DFT results

MgMo2N3 (P6_3/mmc, no. 194), spin-orbit: if heavy by DFT (r2SCAN) → phonon-limited resistivity along the most conductive direction at 300 K 19.13 μΩ·cm, resistivity anisotropy ρ_max/ρ_min 39.57, phonon-limited resistivity at 77 K from the Ziman formula (r2SCAN, including any spin-orbit correction) 1.49 μΩ·cm, phonon-limited TCR at 300 K (r2SCAN, including any SOC correction) 0.476 % per K, r2SCAN Drude scattering time τ of electrons at 300 K, including any SOC correction 12.9 fs, plasma frequency (r2SCAN, with any SOC correction) 3.66 eV
MnNi3Sb3Ti2 (Imm2, no. 44) by DFT (PBEsol) → phonon-limited resistivity along the most conductive direction at 300 K 49.74 μΩ·cm, average current spin polarisation with electron–phonon scattering alone -58 %, unsigned mean current spin polarisation with phonon scattering alone 58 %, maximum spin polarization of the phonon-limited current over all directions 68 %
As3BeGa4Na2Ni (R3m, no. 160) by DFT (PBEsol) → phonon-limited resistivity along the most conductive direction at 300 K 17.79 μΩ·cm, resistivity anisotropy ρ_max/ρ_min 469.94, phonon contribution to the electrical resistivity at 77 K (Ziman formula) 4.25 μΩ·cm, relative temperature coefficient of the electron-phonon resistivity, d(ln ρ)/dT, at 300 K 0.362 % per K, Drude relaxation time at 300 K 20.7 fs, plasma frequency (PBEsol) 2.98 eV
Co7Fe8Ni (Pm-3m, no. 221) by DFT (PBEsol) → phonon-limited resistivity along the most conductive direction at 300 K 2.97 μΩ·cm, average current spin polarisation with electron–phonon scattering alone 97 %, unsigned mean current spin polarisation with phonon scattering alone 97 %, maximum spin polarization of the phonon-limited current over all directions 97 %
HfLi2MgN8Y2Zr3 (P3m1, no. 156) by DFT (PBEsol) → phonon-limited resistivity along the most conductive direction at 300 K 20.39 μΩ·cm, resistivity anisotropy ρ_max/ρ_min 277.54, phonon contribution to the electrical resistivity at 77 K (Ziman formula) 1.76 μΩ·cm, relative temperature coefficient of the electron-phonon resistivity, d(ln ρ)/dT, at 300 K 0.473 % per K, Drude relaxation time at 300 K 12.2 fs, plasma frequency (PBEsol) 3.63 eV
Ca3N8NaZr4 (R-3m, no. 166) by DFT (PBEsol) → phonon-limited resistivity along the most conductive direction at 300 K 61.96 μΩ·cm, resistivity anisotropy ρ_max/ρ_min 1.42, phonon contribution to the electrical resistivity at 77 K (Ziman formula) 4.60 μΩ·cm, relative temperature coefficient of the electron-phonon resistivity, d(ln ρ)/dT, at 300 K 0.452 % per K, Drude relaxation time at 300 K 18.1 fs, plasma frequency (PBEsol) 1.99 eV
Au4Sc (I4/m, no. 87) by DFT (r2SCAN) → phonon-limited resistivity along the most conductive direction at 300 K 10.96 μΩ·cm, resistivity anisotropy ρ_max/ρ_min 1.02, phonon-limited resistivity at 77 K from the Ziman formula (r2SCAN) 2.16 μΩ·cm, temperature coefficient of the phonon-limited resistivity at 300 K in r2SCAN 0.350 % per K, τ_Drude (300 K, r2SCAN) 19.7 fs, intraband plasma energy at the r2SCAN level 4.74 eV
Tb2Ir2Ge (C2/c) by DFT (r2SCAN) → phonon-limited resistivity along the most conductive direction at 300 K 75.95 μΩ·cm
B2HoIr3 (P6/mmm, no. 191) by DFT (r2SCAN) → phonon-limited resistivity along the most conductive direction at 300 K 30.40 μΩ·cm
Al4CuSc (I4/mmm, no. 139) by DFT (r2SCAN) → phonon-limited resistivity along the most conductive direction at 300 K 8.35 μΩ·cm, resistivity anisotropy ρ_max/ρ_min 3.63, phonon-limited resistivity at 77 K from the Ziman formula (r2SCAN) 1.20 μΩ·cm, temperature coefficient of the phonon-limited resistivity at 300 K in r2SCAN 0.393 % per K, τ_Drude (300 K, r2SCAN) 21.5 fs, intraband plasma energy at the r2SCAN level 4.55 eV
BeSiZr (P6_3/mmc, no. 194) by DFT (r2SCAN) → phonon-limited resistivity along the most conductive direction at 300 K 13.72 μΩ·cm, resistivity anisotropy ρ_max/ρ_min 1.09, phonon-limited resistivity at 77 K from the Ziman formula (r2SCAN) 1.23 μΩ·cm, temperature coefficient of the phonon-limited resistivity at 300 K in r2SCAN 0.436 % per K, τ_Drude (300 K, r2SCAN) 49.5 fs, intraband plasma energy at the r2SCAN level 2.61 eV
AlB2-type B2Zr by DFT (r2SCAN) → phonon-limited resistivity along the most conductive direction at 300 K 4.84 μΩ·cm, resistivity anisotropy ρ_max/ρ_min 1.23, phonon-limited resistivity at 77 K from the Ziman formula (r2SCAN) 0.25 μΩ·cm, temperature coefficient of the phonon-limited resistivity at 300 K in r2SCAN 0.518 % per K, τ_Drude (300 K, r2SCAN) 46.1 fs, intraband plasma energy at the r2SCAN level 4.54 eV